Simulation summary

Mo-O bond breaking by H2O in the water-solvated MoO2(OH)-OMoO2OH cluster model of MoO3, 2 further explicit waters, in pure water, hydrolysis by LC-ωPBE-D3(BJ)/SMD//B3LYP-D4 (remark: this method missed its lab check; includes the metal's uptake of water; the metal may hold too few waters; forms with a further bridge, which can be much lower, were left out) -> complexation free energy at 25 °C (reactant complex minus separated reactants) -3.4 kJ/mol, Gibbs free energy of activation for Mo–O bond cleavage at 25 °C relative to the separated reactants 38.1 kJ/mol, Gibbs free energy of the product complex relative to the separated reactants at 25 °C 17.3 kJ/mol
Nb2O5 glass, one H2O molecule, at one cell's lowest site, centred 1.66 Å from the nearest atom of the undisturbed glass, closest contact H to O 1.54 Å by PBE0-D3(BJ) on r2SCAN+rVV10 geometries (remark: not checked against measurements; a learned potential made the glass; bonds of the glass change; for the intact gas, which may also react with the glass; counted from a lower form of the glass) -> binding energy of the dissolved species in the host (free gas as zero, negative if bound) -0.99 eV
clean AlN(10-10) surface, ordered monolayer of the carboxylic acid C3H6O2 (R-COOH → RCOO* + H*, R = ethyl, H* on a surface anion), 3.24 molecules per nm², 1 per cell by rev-vdW-DF2 (remark: this kind of calculation missed its lab check; such changes were mostly too negative) -> work function change upon coating (vacuum level shift, no band bending) -1.87 eV
protolytic elimination of HCl from GeCl2(NH2)2 + NH3 to form GeCl(NH2)3 in the gas phase by ωB97M-V//ωB97X-D3(BJ) (remark: this method missed its lab check on activation energies; the saddle lies below the separated products) -> ΔH‡(298 K) relative to separated reactants on the singlet surface 20.4 kJ/mol
Re in P63/mmc, free-standing 1.19 nm thick (10-10) film, 10 atomic layers, both faces Re-terminated and cut 0.80 Å above the next layer, 300 K, current along [1-210] by PBEsol + non-self-consistent spin-orbit coupling on rescaled r2SCAN geometries (remark: not checked against measurements) -> width-normalized ballistic conductance 15.0 G₀/nm, specific ballistic conductance Gb/A 0.977 ×10¹⁵ S/m², specific ballistic conductance (G/A) divided by its bulk value 1.01, relative conductivity σ/σ_bulk (constant-τ approximation, same τ for both) 0.798
non-crystalline In–Ga–Zn oxide with [In]:[Ga]:[Zn] = 2:3:1, O atom (bonded to 1 In and 2 Ga; 3.32 Å from the defect) at an O vacancy holding two H (charge 0; as two H on metals; the missing O was bonded to 1 In and 2 Ga; nearest metals Ga at 1.8 Å, In at 2.2 Å, Ga at 2.4 Å, Ga at 3.4 Å and Ga at 3.8 Å) by r²SCAN (remark: such values missed their lab check; a learned potential made the glass) -> ¹⁷O quadrupolar coupling constant C_Q 2.85 MHz, quadrupolar asymmetry 0.63
CoFe in Pm-3m, in tension along [111], other stresses relaxed by PBEsol (remark: past the first instability in PBEsol) -> μ_tot (per 2-atom cell, 20% tensile strain) 4.61 μB, μ_tot (per 2-atom cell, 22.5% tensile strain) 4.63 μB, μ_tot (per 2-atom cell, 25% tensile strain) 4.65 μB, μ_tot (per 2-atom cell, 27.5% tensile strain) 4.66 μB, μ_tot (per 2-atom cell, 30% tensile strain) 4.68 μB, μ_tot (per 2-atom cell, 32.5% tensile strain) 4.69 μB
cation-codoped polar orthorhombic HfO2 containing Mg (3.12% of cation sites) and Mo (3.12% of cation sites), stress-free, one quasi-random Hf30MgMoO64 cell, lowest unconstrained path found for polarization reversal in 32 formula units by LDA (remark: not checked against measurements) -> ferroelectric switching energy barrier 53.0 meV per formula unit